First-principles data

Within LDA, a neutral H interstitial in orthorhombic Sr2Si (Pnma) (24-atom cell, Sr-rich) (remark: doubtful: it includes the strain energy of another functional's geometry) is found to have an E_f of -0.02 eV.

Within MACE-MPA-0 (machine-learned potential), Cr3N4Ta4W (No. 107) is found to have a bulk elastic modulus of 278 GPa.